First-principles data

Calculations on a neutral vacancy on the Al sublattice in AlCu₂Ti₃ (space group P4/mmm) (24 atoms per supercell, pure elements as reference) with DFT-r2SCAN yield a formation enthalpy of 3.52 eV.
With DFT-r2SCAN, we obtain for neutral antisite Mo on the Ti sublattice in Co₆MoTi (space group P4/mmm) (32 atoms per supercell, pure elements as reference) a formation enthalpy of 1.19 eV.
With PET-OMat-S+D3(BJ) (machine-learned potential), we obtain for a neutral Li interstitial in Y6CoI10 (space group P-1) (34-atom cell, from the pure elements) a formation enthalpy of -0.71 eV.
Calculations on a neutral O interstitial in IrTa₇ (space group Pm3̄) (32-atom host supercell, Ir-rich regime) with DFT-HSE06 (remark: doubtful: it includes the strain energy of another functional's geometry) yield a formation enthalpy of -2.05 eV.
Calculations on neutral antisite Sc on the Pt sublattice in HfPtSc (space group Pnma) (24 atoms per supercell, pure elements as reference) with DFT-PBEsol yield a formation enthalpy of 4.48 eV.
With MACE-MPA-0 (machine-learned potential), we obtain for a neutral Ba self-interstitial in AuBa₂Ca (space group R3m) (28 atoms per supercell, pure elements as reference) (remark: doubtful: the cell, or its vacuum, may be too small for this result) a formation enthalpy of 0.22 eV.
Calculations on a neutral Te vacancy (next to 1 Cd and 3 Mg) in Mg2Cd3S3Te2 (space group Cm) (30-atom cell, from the pure elements) with DFT-r2SCAN yield a formation enthalpy of 3.32 eV.
Calculations on a neutral vacancy on the Bi sublattice in AgBiPd₆ (space group P4/mmm) (32 atoms per supercell, pure elements as reference) with rev-vdW-DF2 (remark: doubtful: it includes the strain energy of another functional's geometry) yield a formation enthalpy of 2.16 eV.
With DFT-PBEsol, we obtain for a neutral O interstitial in PtTi (space group P4/mmm) (32-atom host supercell, Ti-rich regime) a formation enthalpy of -2.83 eV.
With DFT-HSE06, we obtain for a neutral vacancy on the N sublattice (next to 1 Cr and 5 Ti) in CCrN₄Ti₄ (space group C2/m) (30 atoms per supercell, pure elements as reference) (remark: not the ground state; doubtful: it includes the strain energy of another functional's geometry) a formation enthalpy of 2.57 eV.
Calculations on a neutral vacancy on the Sn sublattice (next to 1 Si and 3 Sn) in ordered Sn₀.₃₇₅Si₀.₆₂₅ (space group P3m1) (32-atom host supercell, Sn-rich regime) with DFT-PBEsol yield a formation enthalpy of -0.01 eV.
With DFT-PBEsol, we obtain for a neutral As vacancy in CsCuAs (space group C2/m) (36-atom cell, from the pure elements) a formation enthalpy of 1.55 eV.
With DFT-HSE06, we obtain for neutral antisite Sc on the Ag sublattice (next to 11 Ag and 1 Sc) in Ag₈Sc (space group I4/mmm) (27-atom host supercell, Ag-rich regime) (remark: doubtful: it includes the strain energy of another functional's geometry) a formation enthalpy of 0.12 eV.
Calculations on a neutral Te-on-Zn antisite in Cd3ZnSe2Te2 (space group Amm2) (32-atom cell, from the pure elements) with PET-OMat-S+D3(BJ) (machine-learned potential) yield a formation enthalpy of 2.23 eV.
With r2SCAN+SOC, we obtain for a neutral vacancy on the Te sublattice (next to 6 Te) in SbTe₅ (space group P2/m) (48-atom host supercell, Sb-rich regime) (remark: doubtful: it includes the strain energy of another functional's geometry) a formation enthalpy of 0.59 eV.
Calculations on a neutral vacancy on the P sublattice (site 1 of 4) in ordered AlP₀.₆₂₅Sb₀.₃₇₅ (space group Amm2) (32 atoms per supercell, pure elements as reference) with DFT-r2SCAN yield a formation enthalpy of 4.45 eV.